First-principles data

## HfZrO4 in Pc, N on O's site next to Ti on Hf's site, polar orthorhombic phase, Hf and Zr in alternate (001) planes, charge 0, spin 1/2, on the O site with 2 Hf and 1 Zr at a mean 2.11 Å, about C1 symmetry, nucleus: Zr with 6 O at 2.02 to 2.27 Å and 1 N at 2.29 Å, 2.29 Å from the atom with the most spin
DD-PBE0 on HSE06 geometries results
remark: this charge is never the stable one
atomic spin population (Voronoi partitioning): -0.005 electrons

## amorphous multicomponent oxide with In, Ga and Zn cations in a mole ratio of 5:1:3, Zn atom (bonded to 4 O; 3.31 Å from the defect) at an O vacancy holding two H (charge +2; as one H on metal and a hydroxyl; the missing O was bonded to 2 In and 2 Zn; nearest metals In at 1.9 Å, Zn at 2.1 Å, Zn at 2.2 Å, In at 2.6 Å and Zn at 3.7 Å)
LAK on r2SCAN geometries results
remark: such values missed their lab check; a learned potential made the glass; the sign means little, as η is near 1
⁶⁷Zn quadrupole coupling constant (C_Q): 22.9 MHz

## amorphous multicomponent oxide with In, Ga and Zn cations in a mole ratio of 1:1:2, O atom (bonded to 1 In, 1 Ga and 1 Zn at 1.85 to 2.10 Å) (the lower in coupling of 2 such), defect-free, quenched sample 7
LAK on r2SCAN geometries results
remark: such values missed their lab check; a learned potential made the glass
electric quadrupole coupling constant C_Q of the O-17 nucleus: 4.98 MHz

## reaction Hf(MeCp)2(NH2)* → Hf(MeCp)2(NH)* + H* on Hf/N-terminated HfN(100)
harmonic transition-state theory on RPBE//rev-vdW-DF2 results
remark: an adsorbate's ring lies on the surface, and has nearly left its metal
log₁₀(k_−1/s⁻¹), reverse step, per site with θ = 1 for each reacting adsorbate, T = 300 °C: -5.2

## MFM capacitor at V = 0 (film: Pca21 Hf0.5Zr0.5O2 (001), both electrodes: Ag (111)), 8 cation planes thick, ordered alloy, fcc Ag strained to fit the film, abrupt single-domain model, polarization counted from cubic fluorite
LDA on r2SCAN+rVV10 geometries results
remark: not checked against measurements
Ez in the film (+z along the out-of-plane polarization): 2.8 MV/cm

## Si(100)-(2×1), with one NH2 and one H on each dimer, and every NH2 on the same side of the row, I atom (in H2ISi; bonded to Si) of reacted SiH2I2 (split into H2ISi (on N) and I (with no bond to the surface)), coverage 0.85 per nm²
PBEsol ΔSCF on r2SCAN+rVV10 geometries results
remark: its lab check passed, but had no case like this; other products may be lower
I 3d5/2 BE (vs. E_vac of the adsorbate-free surface, one-point calibration to experiment): 624.83 eV

## a-SiO2 surface at a coverage of 4.1 OH/nm², band of the symmetric C-H stretch of CH2 bonded to C and N (2 modes per cell) at the reacting site after the step O-H* + SiMe3(NEt2) → O-SiMe2(NEt2)* + CH4, 1.5 nm² cell
r2SCAN+rVV10 results
remark: one small patch, and a learned potential made the glass; the product may have lower forms
mean bond length ⟨r⟩ of the stretching bonds: 1.097 angstrom
Cartesian spring constant between the bonded atoms along the internuclear axis: 28.6 eV/Å²

## Pd cluster with 3 atoms on a free-standing MoS2 single layer containing V_S at one in 16 top S sites, lowest flat-lying form
r2SCAN+rVV10 results
remark: the flat form isn't level
shortest Pd-Pd distance in the cluster: 2.64 angstrom
shortest interatomic distance to S in the surface: 2.30 angstrom
Q_Bader of the cluster: 0.04 e
total Hirshfeld spin moment of the cluster: 0.0 μ_B
adhesion energy relative to the free cluster frozen in its supported geometry (positive = bound): 6.45 eV

## amorphous oxide of Ga and Zn in the atomic ratio 1:2, O atom (bonded to 3 Zn; 2.99 Å from the defect) at an O vacancy (charge +2; the missing O was bonded to 1 Ga and 3 Zn; nearest metals Zn at 2.1 Å, Zn at 2.3 Å, Zn at 2.5 Å, Ga at 3.1 Å and Zn at 3.3 Å)
LAK on r2SCAN geometries results
remark: such values missed their lab check; a learned potential made the glass; includes a lasting rearrangement of the glass
electric quadrupole coupling constant C_Q of the O-17 nucleus: 5.57 MHz

## breakup of surface-bound RhCl(PF3)2 into adsorbed RhCl(PF3) and PF3 fragments on the (211) face of rhodium already carrying 7.9 NH per square nanometer, 1.78 nm² cell
harmonic transition-state theory on rev-vdW-DF2 results
remark: this method missed its lab check on clean surfaces' barriers; the saddle has no imaginary mode on a rigid slab; may be too fast, as any rise to the separated fragments isn't counted
log10 of the unblocked reaction probability per gas-surface encounter at 300 °C (no blocking by the layer): 0.0

## amorphous oxide of In and Ga in the atomic ratio 1:2, O atom (bonded to 1 In and 2 Ga; 3.46 Å from the defect) at an O vacancy holding two H (charge +2; as one H on metal and a hydroxyl; the missing O was bonded to 3 Ga; nearest metals Ga at 1.8 Å, Ga at 2.3 Å, Ga at 2.7 Å, Ga at 3.0 Å and Ga at 3.0 Å)
LAK on r2SCAN geometries results
remark: such values missed their lab check; a learned potential made the glass
electric quadrupole coupling constant C_Q of the O-17 nucleus: 4.01 MHz

## a-InGaZnO4 at a low density of 5.24 g/cm³, O atom (of those within 4 Å) whose 1s level changes most at an O vacancy (charge +2)
HSE06 ΔSCF on r2SCAN geometries results
remark: not checked against measurements; a learned potential made the glass; without the cell's charged background, about 0.2 eV higher per unit of positive charge; some sites aren't minima in HSE06; most sites include a lasting rearrangement of the glass
average O 1s BE shift for the 4 sites with 2 In and 1 Zn nearest neighbors (vs. the O mean in the defect-free film): -0.19 eV

## amorphous oxide of Ga and Zn in the atomic ratio 1:5, Zn atom (bonded to 4 O; 3.19 Å from the defect) at an O vacancy (charge +2; the missing O was bonded to 5 Zn; nearest metals Zn at 2.3 Å, Zn at 2.3 Å, Zn at 2.4 Å, Zn at 2.6 Å and Zn at 2.7 Å)
LAK on r2SCAN geometries results
remark: such values missed their lab check; a learned potential made the glass; includes a lasting rearrangement of the glass
⁶⁷Zn quadrupole coupling constant (C_Q): 31.6 MHz

## amorphous Ga2O3 (a-Ga2O3), Ga atom (bonded to 4 O; 3.85 Å from the defect) at an O vacancy (charge 0; the missing O was bonded to 4 Ga; nearest metals Ga at 2.0 Å, Ga at 2.1 Å, Ga at 2.3 Å, Ga at 2.3 Å and Ga at 3.1 Å)
DFT-r2SCAN results
remark: not checked against measurements; a learned potential made the glass; with the core hole its sign may differ
initial-state Ga 1s core-level shift (CLS) from the mean Ga binding energy in the defect-free film: 0.32 eV
Ga 1s BE shift (initial state only, same atom, defective minus pristine): -0.02 eV

## amorphous oxide of In and Zn in the atomic ratio 2:1, In atom (neighbours O at 2.04, 2.14, 2.16, 2.16 and 2.17 Å; nearest metal Zn at 3.18 Å), defect-free, quenched sample 6
LAK ΔSCF on r2SCAN geometries results
remark: not checked against measurements; a learned potential made the glass
In 3d core-level binding energy shift relative to the In average in the defect-free film: 0.08 eV

## ferroelectric orthorhombic HfO2, carbon incorporated on the oxygen sublattice (C_O), charge +2, at a 4-fold site of O, C1 symmetry, local vibrational mode: the 2nd highest of 2, an asymmetric O-C-Hf stretch
RPBE at r2SCAN's lattice results
remark: its lab check passed, but had no case like this; may lie within the host's longitudinal optical band
wave number within the harmonic approximation: 815 cm⁻¹

## hydroxylated α-Al2O3(0001), with 15.3 bridging OH per nm², reaction O-H* + O-ZrCl3* → (O)2ZrCl2* + HCl (later ligand exchange; following O-H* + ZrCl4 → O-ZrCl3* + HCl; the grafted Zr is bonded to one O and two OH of the surface), 1.37 nm² cell
RPBE//r2SCAN+rVV10 results
remark: not checked against measurements
best-site reaction energy, products separated: 0.99 eV

## cubic rocksalt (B1) Zn0.67Mg0.33O doped with zirconium on 4.17% of the cation sites, charge-balanced by vacancies on 4.17% of the cation sites, stress-free, one quasi-random Zn28Mg16Zr2O48 cell
HSE06 on r2SCAN+rVV10 geometries results
remark: this method missed its lab check
theoretical Eg (counting any defect levels): 3.7 eV

## the gas-phase addition MoO2(acac)2 + SiH4 → Mo(SiH3O)(acac)2(OH), acac: acetylacetonate
ωB97M-V//ωB97X-D3(BJ) (ωB97X-V for some structures) results
remark: not checked against measurements
ΔH‡ (298 K, singlet path, vs. separated reactants): 138.0 kJ mol⁻¹

## hydroxyl-terminated hexagonal La2O3(0001) with a surface OH density of 10.0 nm⁻², C atom (bonded to 3 F and C; one of 2 alike) of intact adsorbed hexafluoroacetylacetone (enol), coverage 0.83 per nm²
HSE06 ΔSCF on r2SCAN+rVV10 geometries results
remark: not checked against measurements; one of several forms of this termination; the surface is metastable, as it has a lower form; a bond of the surface opens; a little less sure, as it converged slowly
C 1s core-level shift relative to C bonded to 3 F and C in gas-phase Hhfac, averaged over 2 such atoms: -3.23 eV

## amorphous multicomponent oxide with In, Ga and Zn cations in a mole ratio of 3:2:1, In atom (bonded to 6 O; 3.08 Å from the defect) at interstitial H (charge -1; as H on metal; nearest metals In at 1.9 Å, In at 2.2 Å, In at 2.7 Å, In at 2.8 Å and Ga at 2.9 Å)
DFT-r2SCAN results
remark: such values missed their lab check, which had only other elements; a learned potential made the glass; usually not the lowest form at this charge
¹¹⁵In nuclear quadrupole coupling constant (C_Q): 169 MHz
η (EFG): 0.41

## Ga dangling bond (backed by two As and one O) with added O near the interface of Al2O3 on cation-terminated In0.5Ga0.5As(001), 0.4 Å into the In0.5Ga0.5As from interface 1, the upper cation-terminated (001) face of In0.5Ga0.5As against Al2O3
DFT-r2SCAN results
remark: one site in one model; shallow levels aren't counted; a lower structure may be missing; the passivant also bonds to other atoms; includes a wider rearrangement of the stack
thermodynamically stable charge state for EF at the In0.5Ga0.5As valence band maximum: 1 e
most stable defect charge when the Fermi energy is at the bottom of the In0.5Ga0.5As conduction band: -1 e

## β-Si3N4 in P63/m, O on N's site next to a vacancy of N, on the N site with 3 Si neighbours at a mean 1.73 Å and the N site with 3 Si neighbours at a mean 1.74 Å, net spin 0 μB at charge +2 and 1 μB at charge +1, in a metastable form at charge +1
HSE06 + one-dimensional multiphonon theory results
remark: one charge is never the lowest (negative U); the pair isn't bound at some charges; from an extrapolated curve; other routes probably dominate; such values missed their lab check badly, and real capture can be far faster
direct NMP electron capture cross section, 300 K, charge state +2: 4e-21 cm²
direct NMP electron capture cross section, 150 K, charge state +2: 2.7e-21 cm²
direct NMP electron capture cross section, 450 K, charge state +2: 1.1e-20 cm²
direct multiphonon rate coefficient for electron capture at T = 300 K into the defect with initial charge q = +2: 5.6e-14 cm³/s
activation energy of the electron capture cross-section near 300 K, charge state +2: 0.04 eV

## WO3 in P21/c, Rh on W's site
DFT-r2SCAN results
nearest-neighbour distance dNN of Rh (neighbour: O), charge +1: 1.79 angstrom
off-center displacement of Rh (charge state +1): 0.17 angstrom
nearest-neighbour distance dNN of Rh (neighbour: O), charge 0: 1.79 angstrom
off-center displacement of Rh (charge state 0): 0.15 angstrom
nearest-neighbour distance dNN of Rh (neighbour: O), charge -1: 1.78 angstrom
off-center displacement of Rh (charge state -1): 0.17 angstrom